formula; symmetry; case; functional; remark; result
Ga₂Ca₂O₅; Ima2; point defect S_O (6-fold site), substitution level 1/20; DFT (LDA); -; "theoretical largest energy gap near the Fermi level 1.852 eV; theoretical HOMO-LUMO gap 1.852 eV"
Y3C2; R-3m; (11-20) surface, 7.2 Å film; DFT (PBEsol); -; work function Φ 2.51 eV
Pd₂Nb₅; I4/mmm; -; hybrid DFT (HSE06); doubtful: it includes the strain energy of another functional's geometry; ΔHf -0.25 eV atom⁻¹
Ag₂RuV; P4/nmm; point defect Ru_Ag⁰ (next to 8 Ag and 4 Ru), 32 atoms per supercell; DFT (r2SCAN); -; electronic density of states near the Fermi level (within about 0.4 eV) 0.567 states/eV per atom